{"compound": "(001)-oriented Mn11Sb8 surface", "space_group": "Pmn2_1, no. 31", "method": "r2SCAN", "surface energy [J/m²]": 0.6}
{"compound": "(010)-oriented Cu3AsSe3S surface", "space_group": "Cm, no. 8", "method": "r2SCAN", "surface energy [J/m²]": 0.3}
{"compound": "(112)-oriented Ag2Sc surface", "space_group": "I4/mmm, no. 139", "method": "r2SCAN+rVV10", "surface energy [J/m²]": 1.6}
{"compound": "(20-1)-oriented Ga3IrHo2 surface", "space_group": "Cm, no. 8", "method": "r2SCAN", "surface energy [J/m²]": 1.1}
{"compound": "(100)-oriented Ni5Co4 surface", "space_group": "I4/mmm, no. 139", "method": "r2SCAN", "surface energy [J/m²]": 2.6}
{"compound": "Pb4Sn11MoTe16", "space_group": "I4/mmm", "system": "(133) surface", "method": "r2SCAN+rVV10", "surface energy [J/m²]": 0.4}
{"compound": "(011)-oriented YbLaS3 surface", "space_group": "Cmcm, no. 63", "method": "r2SCAN+rVV10", "surface energy [J/m²]": 0.8}
{"compound": "(001)-oriented Cu2BaGeS4 surface", "space_group": "I-42m, no. 121", "method": "r2SCAN", "remark": "may be polar", "surface energy [J/m²]": 0.9}
{"compound": "(301)-oriented TlNb8Ta7C16 surface", "space_group": "P-1, no. 2", "method": "r2SCAN", "surface energy [J/m²]": 1.5}
{"compound": "Yb3Ge5", "space_group": "P-62m", "system": "(10-10) surface", "method": "r2SCAN", "remark": "perhaps lowered by a distortion", "surface energy [J/m²]": 0.9}
{"compound": "(10-11)-oriented ZnNi3Ti2 surface", "space_group": "P6_3/mmc, no. 194", "method": "r2SCAN", "surface energy [J/m²]": 2.1}
{"compound": "Al2Ge2O7", "space_group": "C2/c", "system": "(11-2) surface", "method": "r2SCAN", "surface energy [J/m²]": 1.4}
{"compound": "(11-20)-oriented Ir3Ru4 surface", "space_group": "P6_3/m, no. 176", "method": "r2SCAN", "surface energy [J/m²]": 3.3}
{"compound": "(310)-oriented Cd2MgSe3 surface", "space_group": "Cmc2_1, no. 36", "method": "r2SCAN", "surface energy [J/m²]": 0.4}
{"compound": "(013)-oriented inverse spinel Fe2NiO4 surface", "space_group": "Imma, no. 74", "method": "r2SCAN+U+rVV10", "remark": "may be polar", "surface energy [J/m²]": 1.9}
{"compound": "DyMn2Si2", "space_group": "I4/mmm", "system": "(001) surface", "method": "r2SCAN", "surface energy [J/m²]": 1.9}
{"compound": "(021)-oriented TaSe5 surface", "space_group": "Cmcm, no. 63", "method": "r2SCAN+D4", "surface energy [J/m²]": 0.1}
{"compound": "CuIrO4", "space_group": "Cmmm", "system": "(130) surface", "method": "r2SCAN", "surface energy [J/m²]": 0.9}
{"compound": "(105)-oriented Th5As4Se surface", "space_group": "Immm, no. 71", "method": "r2SCAN+rVV10", "surface energy [J/m²]": 1.0}
{"compound": "(10-10)-oriented Al2Fe3Ge surface", "space_group": "P-3m1, no. 164", "method": "r2SCAN", "surface energy [J/m²]": 1.7}
{"compound": "(130)-oriented alpha-V2Zn3O8 surface", "method": "r2SCAN", "surface energy [J/m²]": 0.7}
{"compound": "(20-21)-oriented In2Pd3Ba surface", "space_group": "P6/mmm, no. 191", "method": "r2SCAN", "surface energy [J/m²]": 0.9}
{"compound": "(11-20)-oriented Ir3Se8 surface", "space_group": "R-3, no. 148", "method": "r2SCAN+rVV10", "surface energy [J/m²]": 1.0}
{"compound": "(111)-oriented NiPrGe3 surface", "space_group": "Cmmm, no. 65", "system": "without spin polarization", "method": "r2SCAN", "surface energy [J/m²]": 1.1}
{"compound": "(110)-oriented ScPrSrO4 surface", "space_group": "P2_12_12_1, no. 19", "method": "r2SCAN", "surface energy [J/m²]": 1.1}
{"compound": "(114)-oriented Si2BAs surface", "space_group": "I-42d, no. 122", "method": "r2SCAN", "remark": "may be polar", "surface energy [J/m²]": 1.6}
{"compound": "(10-1)-oriented AuGe15Te8Se8 surface", "space_group": "P1, no. 1", "method": "r2SCAN", "surface energy [J/m²]": 0.2}
{"compound": "(10-11)-oriented Zr3N surface", "space_group": "P6_3/mmc, no. 194", "method": "r2SCAN", "surface energy [J/m²]": 1.9}
{"compound": "CaAl2Se4", "space_group": "Fddd", "system": "(112) surface", "method": "r2SCAN", "surface energy [J/m²]": 0.5}
{"compound": "(0001)-oriented TaTiN surface", "space_group": "P3m1, no. 156", "method": "r2SCAN+rVV10", "surface energy [J/m²]": 3.3}
{"compound": "(001)-oriented Al2Mg15Ba2 surface", "space_group": "C2/m, no. 12", "method": "r2SCAN+rVV10", "surface energy [J/m²]": 0.8}
{"compound": "(111)-oriented InCu2Ce surface", "space_group": "Fm-3m, no. 225", "method": "r2SCAN", "surface energy [J/m²]": 1.2}